Calculated properties

Within hybrid DFT (HSE06), vanadium (V, which isn't a vacancy) on Si's site next to interstitial C in 4H-SiC (P63mc) (4H polytype, charge 0, spin 1/2, on the quasi-cubic site of Si, about Cs symmetry, nucleus: Si with 4 C at 1.85 to 1.89 Å, 3.33 Å from the atom with the most spin, mean of 2 alike) (remark: the isotropic part lacks core polarization) is found to have a Fermi-contact hyperfine coupling a for silicon-29 of -62.2 MHz and a b(²⁹Si) (A∥ = a + 2b) of -7.19 MHz. A manganese interstitial defect adjacent to a gallium substitutional (Mnᵢ–Ga_Si) in c-elemental silicon (charge 0, spin 2, about Cs symmetry, nucleus: Si with 4 Si at 2.36 to 2.42 Å and 1 Mn at 2.74 Å, 2.74 Å from the atom with the most spin) was studied in PBEsol on HSE06 geometries (remark: the isotropic part lacks core polarization), where its Fermi-contact hyperfine coupling a for silicon-29 equals -2.69 MHz and its b(²⁹Si) (A∥ = a + 2b) equals -1.76 MHz. Within DD-PBE0 on HSE06 geometries, Au on Si's site in zinc-blende SiGe (F-43m) (an ordered alloy, charge +1, spin 1, about C1 symmetry, nucleus: Si with 4 Ge at 2.38 to 2.40 Å, 3.99 Å from the atom with the most spin) (remark: the ground state is unsure; the isotropic part lacks core polarization) is found to have a Fermi-contact hyperfine coupling a for silicon-29 of -4.42 MHz and a b(²⁹Si) (A∥ = a + 2b) of -2.21 MHz. Within DD-PBE0 on HSE06 geometries, a silicon-on-hafnium antisite adjacent to a boron substitutional on silicon (Si_Hf–B_Si) in hafnium orthosilicate (I4₁/amd, no. 141) (charge 0, spin 1/2, about C1 symmetry, nucleus: Si with 4 O at 1.57 to 1.67 Å, 3.25 Å from the atom with the most spin) (remark: a lower, rearranged state exists; the isotropic part lacks core polarization) is found to have a Fermi-contact hyperfine coupling a for silicon-29 of 1.68 MHz and a b(²⁹Si) (A∥ = a + 2b) of -0.42 MHz. An osmium substitutional on silicon (Os_Si) in alpha-quartz silicon dioxide (charge +2, spin 1, about C2 symmetry, nucleus: Si with 4 O at 1.58 to 1.72 Å, 3.27 Å from the atom with the most spin, mean of 2 alike) was studied in PBEsol on HSE06 geometries (remark: the ground state is unsure; the isotropic part lacks core polarization), where its Fermi-contact hyperfine coupling a for silicon-29 equals -5.86 MHz and its b(²⁹Si) (A∥ = a + 2b) equals -0.99 MHz. Within hybrid DFT (HSE06), a silicon substitutional on gallium adjacent to a magnesium substitutional on gallium (Si_Ga–Mg_Ga) in beta-gallia (C2/m, no. 12) (charge +1, spin 1/2, on the Ga site with 4 O at a mean 1.84 Å and the Ga site with 6 O at a mean 2.00 Å, about C1 symmetry, nucleus: Si with 4 O at 1.64 to 1.66 Å, part of the defect, 4.48 Å from the atom with the most spin) (remark: the isotropic part lacks core polarization) is found to have a Fermi-contact hyperfine coupling a for silicon-29 of 0.04 MHz and a b(²⁹Si) (A∥ = a + 2b) of -0.22 MHz. Within r2SCAN on HSE06 geometries, a silver substitutional on silicon (Ag_Si) in beta-trisilicon tetranitride (charge 0, spin 3/2, about Cs symmetry, nucleus: Si with 4 N at 1.72 to 1.73 Å, 1.73 Å from the atom with the most spin, the higher in axial coupling's size of 2 such) (remark: the isotropic part lacks core polarization) is found to have a Fermi-contact hyperfine coupling a for silicon-29 of 8.40 MHz and a b(²⁹Si) (A∥ = a + 2b) of -0.37 MHz. A nitrogen-on-oxygen antisite adjacent to a boron substitutional on silicon (N_O–B_Si) in sinoite (disilicon dinitride oxide) (charge +1, spin 1/2, about C1 symmetry, nucleus: Si with 4 N at 1.66 to 1.77 Å, 1.75 Å from the atom with the most spin) was studied in PBEsol on HSE06 geometries (remark: the isotropic part lacks core polarization), where its Fermi-contact hyperfine coupling a for silicon-29 equals 28.7 MHz and its b(²⁹Si) (A∥ = a + 2b) equals 2.04 MHz. A silicon substitutional on aluminum adjacent to a calcium substitutional on aluminum (Si_Al–Ca_Al) in α-aluminium oxide (charge -1, spin 1/2, about C1 symmetry, nucleus: Si with 3 O at 1.67 to 1.75 Å, part of the defect and with the most spin) was studied in hybrid DFT (HSE06) (remark: this charge is never the stable one; the isotropic part lacks core polarization), where its Fermi-contact hyperfine coupling a for silicon-29 equals -2496 MHz and its b(²⁹Si) (A∥ = a + 2b) equals -47.7 MHz.